Simulation summary

Crystal, Symmetry, System, Functional, Remark, Result
CoSi2, -, "(112) surface, CaF2 type, unreconstructed, vicinal of (111), intact Si-Co-Si terrace layer, 3rd lowest-energy edge (PBEsol, midpoint μ), min. CN = 4 at Co, ΔN_Si = −1 per period vs. bulk + terraces", PBEsol, not checked against measurements, surface energy (chemical potentials midway between the pure elements' limits) 2.4 J/m²
amorphous form of InGaZnO4, -, "O atom (bonded to 3 In and 1 Zn at 1.89 to 2.27 Å), defect-free, melt-quenched sample 8", HSE06 on r2SCAN geometries, such values missed their lab check; a learned potential made the glass, quadrupole coupling C_Q of ¹⁷O 2.20 MHz
transition state of nitrogen in-diffusion at the Ni–Si-terminated NiSi(111) surface, -, "axes b < a < c, 1.3 N atoms/nm², between its most stable site up to 2.15 Å deep and that 2.15 to 4.3 Å deep", rev-vdW-DF2, "a whole plane shifted sideways, so it may depend on the slab's size", largest displacement of a host atom 0.97 Å; strain energy of the host lattice 1.54 eV
grain boundary diffusion of As along the Σ5 (310)[001] symmetric tilt grain boundary in fcc Cu, -, -, r2SCAN, this method missed its lab check, migration barrier of the pair of substitutional As and a vacancy on Cu sites (along [001]) 0.68 eV; migration barrier of the pair of substitutional As and a vacancy on Cu sites (along [1-30]) 0.98 eV; migration barrier of the As interstitial or interstitialcy (along [001]) 0.56 eV; migration barrier of the As interstitial or interstitialcy (along [1-30]) 0.85 eV
CH2CCHC adsorbed on Ru(0001) precovered with 9.8 O per nm², -, 1.02 nm² cell, rev-vdW-DF2, "the layer rearranges into a higher form than its reference, and a lower one may exist", shortest bond from adsorbate C to surface Ru 1.99 Å; longest C-C bond length within the adsorbate 1.45 Å; longest C-H bond length within the adsorbate 1.10 Å
zinc-blende BP, -, Sn incorporated on the P sublattice (Sn_P), HSE06, not checked against measurements, transition level above valence band (0/-1) 0.46 eV; transition level below conduction band (0/-1) 1.50 eV
MgO, Fm-3m, "F on O's site, charge +1", r2SCAN, -, distance from F to Mg (the 6 nearest Mg) 2.20 Å; stretching force constant between F and Mg (the 6 nearest Mg) -0.2 eV/Å²
a-InZnO (In:Zn = 1:5), -, "O atom (bonded to 1 In and 3 Zn; 3.43 Å from the defect) at interstitial H (charge -1; as H on metal; nearest metals Zn at 1.6 Å, Zn at 1.7 Å, Zn at 2.7 Å, Zn at 2.8 Å and In at 2.8 Å)", HSE06 on r2SCAN geometries, such values missed their lab check; a learned potential made the glass; usually not the lowest form at this charge, quadrupole coupling C_Q of ¹⁷O 3.08 MHz
polar orthorhombic (Pca21) ZrO2 with Gd on 12.5% of the cation sites and Nb on 12.5% of the cation sites, -, "stress-free, one quasi-random Zr24Gd4Nb4O64 cell", LDA, -, mean static permittivity (at fixed strain) 27.2; static permittivity along the long axis a (at fixed strain) 22.9; static permittivity along b (at fixed strain) 29.6; static permittivity along the polar axis c (at fixed strain) 29.0
"4H-SiC:In (P63mc, [In] = 1.3×10²¹ cm⁻³, 2.78% of C sites)", -, "dopants: neutral and periodic, site: hexagonal, neighbors: 4 Si, lattice: undoped r2SCAN, site symmetry: 3m, SOC: off", r2SCAN, "not checked against measurements; another form is close in energy, and other methods may prefer it", calculated mean energy of the second-lowest minority-spin impurity band in the gap (above the valence band edge) 1.57 eV; calculated bottom of the second-lowest minority-spin impurity band in the gap (above the valence band edge) 1.28 eV; calculated top of the second-lowest minority-spin impurity band in the gap (above the valence band edge) 2.31 eV; filling of the second-lowest minority-spin impurity band in the gap 81 %; share on In of the second-lowest minority-spin impurity band in the gap 32 %; share on In's neighbors of the second-lowest minority-spin impurity band in the gap 27 %
isolated Zr atom on a suspended pristine 1T-SnS2 monolayer, -, "adsorbed state, relaxed", r2SCAN+rVV10, the spin state depends on the k-mesh, Hirshfeld moment of Zr 0.09 μB; net spin moment 2 μB
low-cristobalite SiO2 (101) facet carrying trimethylsilyloxy groups at 2.4/nm² and OH at 2.4/nm², -, "surface O atom (bonded to H and Si, and to Al of the adsorbate; 3.3 Å below the adsorbate-free surface's top heavy atom) beside intact adsorbed AlMe2(OiPr), adsorption density 0.61 nm⁻²", r2SCAN+rVV10, one of several forms of this termination, bond length O-H 0.97 Å; bond length O-Si 1.67 Å; bond length O-Al (to the adsorbate) 2.01 Å
electron-attachment-induced NO loss from gas-phase Co(CO)(NO)(OH2) giving Co(CO)(OH2)⁻, -, -, B2GP-PLYP-D3(BJ)//ωB97X-D3(BJ), not checked against measurements; a ground state's spin is unsure, thermochemical threshold energy at 0 K 0.88 eV
wurtzite AlN, -, "Li–Ti defect pair (Li_Al–Ti_Al), most stable geometry for each charge state", HSE06, not checked against measurements, "lowest principal value of the elastic dipole (positive if it expands the crystal) (charge -2, Fermi level at the valence band top) -7.6 eV; middle principal value of the elastic dipole (positive if it expands the crystal) (charge -2, Fermi level at the valence band top) 21.5 eV; highest principal value of the elastic dipole (positive if it expands the crystal) (charge -2, Fermi level at the valence band top) 21.7 eV"
"amorphous multicomponent oxide with In, Ga and Zn cations in a mole ratio of 1:3:2", -, "O atom (bonded to 2 Ga and 1 Zn; 3.04 Å from the defect) at interstitial H (charge -1; as a hydroxyl; nearest metals Ga at 2.4 Å, Zn at 2.6 Å, In at 2.9 Å, Zn at 3.0 Å and Zn at 3.0 Å)", HSE06 on r2SCAN geometries, "such values missed their lab check; a learned potential made the glass; metals trap two of the electrons, and in HSE06 such forms are almost never as stable as charge +1; includes a lasting rearrangement of the glass", quadrupole coupling C_Q of ¹⁷O 4.37 MHz
amorphous In-Ga-Zn oxide (In:Ga:Zn = 1:2:1), -, "O atom (bonded to 2 In and 1 Ga; 2.70 Å from the defect) at interstitial H (charge -1; as a hydroxyl; nearest metals Ga at 2.5 Å, Ga at 2.6 Å, Ga at 2.6 Å, Ga at 2.6 Å and In at 2.6 Å)", r2SCAN, "such values missed their lab check; a learned potential made the glass; metals trap two of the electrons, and in HSE06 such forms are almost never as stable as charge +1", quadrupole coupling C_Q of ¹⁷O 4.03 MHz; field-gradient asymmetry η 0.58
free-standing (112) slab of tetragonal (P42/nmc) Hf0.5Zr0.5O2 with 8 cation layers, -, "indexed on a 3.6 × 3.6 × 5.2 Å cell, Hf and Zr in alternate planes, in-plane lattice relaxed, with areas as cut, bare", r2SCAN on r2SCAN+rVV10 geometries, "not checked against measurements; the film left that phase as it relaxed, and what it became depends on the search", "excess energy per surface area (mean of both faces, relative to the crystal) 1.501 J/m²; energy relative to the bulk monoclinic (P21/c) phase 543.4 meV per cation; magnitude of the difference between its faces' vacuum levels 0.00 eV"
polar orthorhombic (Pca21) ZrO2 with Cr on 6.25% of the cation sites and compensating vacancies on 1.56% of the O sites, -, "zero pressure, single Zr30Cr2O63 SQS realization, uniform (no nucleation or domain walls) switching via Pbcm with through-plane O displacement past the cations", r2SCAN, not checked against measurements, "switching barrier 181.2 meV per formula unit; energy of the reversed state relative to the start, with the dopants left in place 30.2 meV per formula unit; spontaneous polarization (half the charge switched along c) 74.7 μC/cm²"
elementary step CCCCC* + * → CCC* + C2* on Ir(211), -, -, harmonic transition-state theory on RPBE//rev-vdW-DF2, -, "log10 of the forward rate constant in s⁻¹ (200 °C) -2.2; log10 of the forward rate constant in s⁻¹ (300 °C) 0.4; log10 of the forward rate constant in s⁻¹ (400 °C) 2.2; log10 of the backward rate constant in s⁻¹ (300 °C, per site at unit coverages) -2.6"
"Mg and Ta co-doped wurtzite AlN (25% and 12.5% of cation sites, respectively)", -, "film orientation (0001), biaxial strain 0%, one Al30Mg12Ta6N48 SQS, switching path: uniform, via layered hexagonal", r2SCAN, not checked against measurements, "switching barrier 235.1 meV per formula unit; energy of the reversed state relative to the start, with the dopants left in place -0.4 meV per formula unit; spontaneous polarization (half the charge switched along c) 122.4 μC/cm²"
a-GaZnO (Ga:Zn = 1:5), -, "O atom (bonded to 3 Zn; 2.68 Å from the defect) at an O vacancy (charge +2; the missing O was bonded to 1 Ga and 2 Zn; nearest metals Zn at 2.3 Å, Zn at 2.6 Å, Zn at 2.7 Å, Zn at 2.7 Å and Ga at 3.1 Å)", r2SCAN, "not checked against measurements; a learned potential made the glass; includes a lasting rearrangement of the glass; without the cell's charged background, about 0.2 eV higher per unit of positive charge; with the core hole its sign may differ", initial-state O 1s binding-energy shift (relative to its element's mean in the defect-free film) -0.38 eV; initial-state O 1s binding-energy shift (relative to the same atom without the defect) 0.56 eV
tetragonal (P42/nmc) ZrO2 with La on 12.5% of the cation sites and Ta on 12.5% of the cation sites, -, "stress-free, one quasi-random Zr24La4Ta4O64 cell", PBEsol, the same calculation in r2SCAN+rVV10 missed its lab check; the polar phase is strongly distorted, energy relative to the polar Pca21 phase -34.8 meV per formula unit
Co replacing Si at the commensurate interface of B20 CoSi(001) with O-terminated α-quartz SiO2(0001), -, "antisite at an Si site, 1.2 Å from the interface plane, 1.54 nm² of interface per antisite, matching 8:7 surface unit cells, rotated 0°, SiO2 at 2.9% and 1.8% strain", r2SCAN, "not checked against measurements; an idealized interface, with no sites tried inside the SiO2; the partner has distorted; the host has moments that may be an artifact; the interface was relaxed in a higher electronic state", segregation energy from a substitutional site in bulk CoSi (negative if bound) -0.95 eV
"amorphous multicomponent oxide with In, Ga and Zn cations in a mole ratio of 2:1:1", -, "O atom (bonded to 2 In and 1 Ga; to 3 In and 1 Ga without the defect; 2.47 Å from the defect) at an O vacancy holding one H (charge +1; as H on metal; the missing O was bonded to 2 In and 1 Ga; nearest metals In at 2.1 Å, In at 2.4 Å, Zn at 2.6 Å, Ga at 2.7 Å and Zn at 3.1 Å)", r2SCAN, "not checked against measurements; a learned potential made the glass; without the cell's charged background, about 0.2 eV higher per unit of positive charge; with the core hole its sign may differ", initial-state O 1s binding-energy shift (relative to its element's mean in the defect-free film) -0.19 eV; initial-state O 1s binding-energy shift (relative to the same atom without the defect) 0.10 eV
amorphous In-Ga oxide (In:Ga = 1:2), -, "O atom (bonded to 2 In and 1 Ga; 3.75 Å from the defect) at an O vacancy holding two H (charge +2; as one H on metal and a hydroxyl; the missing O was bonded to 1 In and 2 Ga; nearest metals Ga at 1.8 Å, In at 2.1 Å, Ga at 2.2 Å, In at 3.3 Å and Ga at 3.6 Å)", LAK on r2SCAN geometries, such values missed their lab check; a learned potential made the glass; the structure isn't a minimum in HSE06, quadrupole coupling C_Q of ¹⁷O 4.58 MHz
Si(100)-(2×1):F with one F on each dimer atom, -, "etch step (*Si)2(*SiF)Si• + SF6(g) → (*Si)2(*SiF)SiF + SF5(g) (the dangling bond taking F from SF6), 1.18 nm² supercell", r2SCAN+rVV10, this method missed its lab check on barriers; semilocal DFT tends to lower or remove radicals' barriers, "activation barrier (from the adsorbed state) 0.54 eV; transition-state energy (relative to the separated reactants) 0.23 eV; overall barrier (largest rise from any state to a later one, desorption included) 0.54 eV"
dissociation of adsorbed AlH2Cl into adsorbed AlH2 and Cl on the Al/Ni-terminated NiAl(110) surface, -, -, RPBE//rev-vdW-DF2, no saddle was found on the path, energy of the proposed path's top above the adsorbed reactant 0.70 eV; energy of the proposed path's top relative to the gas-phase reactant -0.72 eV
"Cu2O(100) with a bridging OH density of 5.6 nm⁻², as a model of the native oxide on Cu", -, "reaction OH* + EtOH → OEt* + H2O (EtOH = ethanol), surface cell area 1.43 nm²", r2SCAN+rVV10, -, lower bound on the transition state's imaginary frequency 62 cm-1; zero-point correction to the transition-state energy (relative to the separated reactants) 0.02 eV
a-Ta2O5 with a surface OH coverage of 4.7 per nm², -, "reaction Hacac → acac* + H* (by O-H scission; Hacac = acetylacetone (enol)), cell footprint 1.27 nm², gas pressure set to 10 Pa", transition-state theory on rev-vdW-DF2//r2SCAN+rVV10, this method missed its lab check on sticking probabilities; one patch of a glass that a learned potential made; the slab has a lower form; with estimated vibrations, log10 of the rate constant of the reaction from the adsorbed state in s⁻¹ (250 °C) 11.4
TiN(001)/m-ZrO2(010)/TiN(001) stack with an interstitial O, -, "9.2×10¹³ defects/cm² in monoclinic ZrO2, 9.2 Å from the electrode's outermost atomic layer at interface 2", LAK, one site in one model; the defect moves or rebonds away from this site; includes a wider rearrangement of the stack; a lone defect's would differ; only one void was searched; not checked against measurements, formation energy at the electrode's Fermi level (against O2 molecules) -4.29 eV
4H-CSi, P63mc, "Tc incorporated on the Si sublattice (Tc_Si), most stable geometry for each charge state", r2SCAN, not checked against measurements, "lowest principal value of the elastic dipole (positive if it expands the crystal) (charge +1, Fermi level at the valence band top) 3.2 eV; middle principal value of the elastic dipole (positive if it expands the crystal) (charge +1, Fermi level at the valence band top) 10.0 eV; highest principal value of the elastic dipole (positive if it expands the crystal) (charge +1, Fermi level at the valence band top) 10.0 eV"
gaseous CoCl2(NHMe2)⁻, -, "triplet, in loosely held pieces, anion of: dichloro(dimethylamine)cobalt", ωB97X-D3(BJ), -, Hirshfeld charge on the Co atom -0.05 e; least positive Hirshfeld charge on one Cl atom -0.43 e; most positive Hirshfeld charge on one Cl atom -0.40 e; Hirshfeld spin population on the Co atom 1.93; Hirshfeld spin population on each Cl atom 0.04